[optB88-vdW] bcc In: theoretical energy gap = 0.00 eV [lab value: In (I4/mmm): band gap = 0 eV (a metal, no gap)]
[PBEsol+D3(BJ)] Al₂Ca₂Se₅ (P3̄m1): theoretical energy gap = 0.84 eV
[HSE06 hybrid DFT] Al₅As₇In₃P (R3m): theoretical energy gap = 1.41 eV
[HSE12s] GaNSn₃ (Cmcm): theoretical energy gap = 0.00 eV
[HSE06 hybrid DFT] AsBa₂GaPd₆ (R3̄m) (remark: doubtful): theoretical energy gap = 0.21 eV
[HSE06 hybrid DFT] BaCd₃Mg₂ (P4/mmm): theoretical energy gap = 0.00 eV
[WC] ZrTiCu (P4/nmm): theoretical energy gap = 0.00 eV
[HSE06 hybrid DFT] BaEuCu2Se2F2 (P4mm), -2% biaxial strain in the (001) plane: theoretical energy gap = 1.97 eV